InGaZnO₄ (amorphous), O atom (bonded to 2 In and 2 Zn; 3.99 Å from the defect) at an O vacancy holding one H (charge -1; as H on metal; the missing O was bonded to 1 In, 1 Ga and 1 Zn; nearest metals In at 1.5 Å, Ga at 1.6 Å, Ga at 2.6 Å, Ga at 3.5 Å and Ga at 3.6 Å) by r²SCAN (remark: not checked against measurements; a learned potential made the glass; the structure isn't a minimum in HSE06; metals trap two of the electrons, and in HSE06 such forms are almost never as stable as charge +1; without the cell's charged background, about 0.2 eV higher per unit of positive charge; with the core hole its sign may differ) => initial-state O 1s binding-energy shift (relative to its element's mean in the defect-free film) 0.11 eV, initial-state O 1s binding-energy shift (relative to the same atom without the defect) -0.39 eV